DFT results

clean Si(100)-p(2×2) with buckled dimers, recoil ejection of Si from the surface, kick along the outward normal to the Si atom, which has 3 Si-Si bonds to the surface and is outermost, 1.18 nm² cell at 0 K / r²SCAN (remark: this method missed its lab check on differences between elements' cohesive energies) / vertical dissociation energy for removing a neutral silicon atom at fixed geometry 6.34 eV
α-quartz SiO2(10-10) with 7.6 vicinal silanols per nm², recoil ejection of H from the surface, kick along the outward normal to the H atom, which has 1 H-O bond to the surface and is outermost, 1.31 nm² cell at 0 K / r²SCAN (remark: not checked against measurements) / vertical dissociation energy for removing a neutral hydrogen atom at fixed geometry 5.77 eV
(100) face of Si0.5Ge0.5 with a dimer reconstruction of 2×1 periodicity and one chemisorbed chlorine per dimer atom, recoil ejection of SiCl from the surface, kick along the outward normal to the group SiCl as a whole, which has 3 Si-Ge bonds to the surface and whose Si lies 2.03 Å below the highest atom, 1.22 nm² cell at 0 K / r²SCAN (remark: not checked against measurements) / rigid separation energy of neutral SiCl from the surface (no atoms relaxed) 5.61 eV